First-principles data

tetragonal K$_5$AgO$_2$S (P4/mmm, tetragonal); SCAN+rVV10 (remark: doubtful); harmonic mean of the directional hole effective masses 2.323 mₑ
orthorhombic titanium tungsten nitride Ti$_3$WN$_2$ (Imm2, orthorhombic); r2SCAN; electrical resistivity at 300 K 76.5 μΩ·cm
NaCl-type cesium fluoride; GW (G0W0 from r²SCAN); calculated energy gap 8.42 eV; vs measured: band gap = 10.0 eV
LaPd2Au (P4/mmm); r²SCAN+D3(BJ)-ATM+SOC; electronic DOS in a window of about ±0.2 eV centered on the Fermi energy 0.229 states/eV per atom; average electron speed at the Fermi level 5.959 10⁵ m/s